DFT results

| crystal | symmetry | case | theory | remark | result | lab value |
|---|---|---|---|---|---|---|
| Pb4Ti2Sb2O13 | Imm2 | (100) biaxial strain, ε = -1.5% | PBE | - | V/N 13.7 Å^3/atom | - |
| YFe4Al8 | I4/mmm | (001) biaxial strain, ε = +0.8% | PBEsol | - | net magnetization 0.40 μB/atom | - |
| SnGeC3 | R3m | - | r²SCAN+SOC | - | density of states N(E) averaged over approximately E_F ± 0.2 eV 0.047 states/eV per atom | - |
| 3C-silicon carbide | F-43m | - | non-SCC DFTB (tight binding) | - | energy per atom referenced to form 1 in space group P63mc -5.37 meV per atom | - |
| AuNiPdSn | P3m1 | - | LAK | doubtful | density of states N(E) averaged over approximately E_F ± 0.2 eV 0.490 states/eV per atom | - |
| AgFeMnO4 | Imma | - | PET-OMat-S (machine-learned potential) | not the ground state | modulus of rigidity (Hill average) 38.79 GPa; VRH Young's modulus 106.0 GPa; isotropic Poisson ratio (VRH) 0.367; polycrystalline longitudinal sound velocity 5.745 km s⁻¹; S-wave velocity of the polycrystalline material 2.633 km s⁻¹; elastic-constant Debye temperature T_D 386.0 K | - |
| CdHgSnS4 | I-4 | - | GLLB-SC | - | reciprocal of the direction-averaged inverse hole effective mass 0.409 m₀ | - |
| germanium diselenide (GeSe2) | - | sheet | PBE+D3(BJ) | doubtful | density of states N(E) averaged over approximately E_F ± 0.2 eV 0.296 states/eV per atom | - |
| TaW2Mo3N6 | P3m1 | (11-20) biaxial strain, ε = +1.5% | rSCAN | - | density of states N(E) averaged over approximately E_F ± 0.4 eV 0.647 states/eV per atom | - |
| Hf2Ta2NbC5 | R-3m | -2% biaxial strain in the (0001) plane | SevenNet-l3i5 (machine-learned potential) | - | V/N 11.5 Å^3/atom | - |
| SnTi2CGe2 | P3m1 | - | rev-vdW-DF2 | - | V/N 19.0 Å^3/atom | - |
| Pb4P | I4/mmm | - | PET-MAD-S 1.6 (machine-learned potential) | - | formation energy from the elements 0.12 eV atom⁻¹ | - |
| ordered Hg0.25Zn0.75S | P3m1 | (0001) biaxial strain, ε = -1.5% | PBEsol | - | electron effective mass m* 0.11 m₀ | - |
| Ag2AlBZrO6 | R3m | on the lattice of K2AlBZrO6 | PBE | - | calculated E_g (direct) 0.876 eV | - |
| Ga7InAs8 | Pm | - | PBEsol | - | V/N 23.3 Å^3/atom | - |
| YSc | P-6m2 | (0001) biaxial strain, ε = +2.4% | PET-MAD-S 1.6 (machine-learned potential) | - | V/N 30.3 Å^3/atom | - |
| InNaO | P4/mmm | - | PBEsol | - | lattice constant a 3.346 angstrom; c-axis length 4.445 angstrom; mass density 5.131 g cm⁻³; mean distance to the closest neighbouring atom 2.270 angstrom; minimum first-shell distance around Na 2.366 angstrom; maximum distance from Na to its first-shell neighbors 2.366 angstrom | - |
| rock-salt lithium bromide | Fm-3m | external pressure of 10 GPa | GW (G₀W₀@PBE) | - | calculated bandgap 7.80 eV | LiBr (Fm-3m) at ambient pressure: band gap 7.9 eV |
| ordered Hf0.5Zr0.5SSe | - | sheet | r2SCAN | - | ionisation energy 6.20 eV | - |
| Ga3P2As | P3m1 | - | SevenNet-l3i5 (machine-learned potential) | - | V/N 21.7 Å^3/atom | - |
| GaAl2As3 | I-4m2 | uniaxial [001] strain of +2% | PBE+D3(BJ) | - | electron effective mass m* 0.09 m₀ | - |
| PbPdCo2O4 | P2/m | uniaxially strained by +1.5% along [010], zero transverse strain | PBEsol | doubtful | density of states N(E) averaged over approximately E_F ± 0.2 eV 0.317 states/eV per atom | - |
| cubic perovskite BZO | - | - | PBE | - | lowest q = 0 optical phonon frequency ν_opt (minus sign if imaginary) 99.01 cm⁻¹; ⟨ε_∞⟩ 4.877 | electronic permittivity 4 |
| Mo2Al | I4/mmm | - | PET-OMat-S (machine-learned potential) | - | modulus of rigidity (Hill average) 75.26 GPa; VRH Young's modulus 198.0 GPa; elastic stiffness c11 276.1 GPa; elastic stiffness c12 129.2 GPa; elastic stiffness c13 145.7 GPa; elastic stiffness c33 222.2 GPa | - |
| Sn2S2SeTe | P3m1 | - | optB88-vdW | - | V/N 27.1 Å^3/atom | - |
| Ga5AlPAs5 | P3m1 | +0.5% uniaxial strain along [1-100] | revPBE | - | calculated E_g (direct) 0.528 eV | - |
| Zn5S3Se2 | R3m | +3% shear strain between [0001] and [1-100] | PBEsol | - | reciprocal of the direction-averaged inverse hole effective mass 0.328 m₀; ΔE vs. the undeformed cell 1.542 meV per atom; shearing stress 0.805 GPa | - |
| La2Ti2O7 | Fd-3m | on the lattice of La2Zr2O7 | PBEsol | - | electron effective mass m* 0.98 m₀ | - |
| ordered BaZr0.5Ti0.5O3 | Fm-3m | - | PBEsol | - | electron effective mass m* 0.58 m₀ | - |
| TaSi3C4 | Cm | (100) biaxial strain, ε = +1.5% | AM05 | - | density of states N(E) averaged over approximately E_F ± 0.2 eV 0.196 states/eV per atom | - |
| ordered Mg0.5Hg0.5WO4 | P2 | - | PBEsol | doubtful: it includes the strain energy of another functional's geometry | formation energy from the elements -2.01 eV atom⁻¹ | - |
| ordered W0.25Mo0.75Se2 | Pmm2 | - | LDA | doubtful: it includes the strain energy of another functional's geometry | formation energy from the elements -0.69 eV atom⁻¹ | - |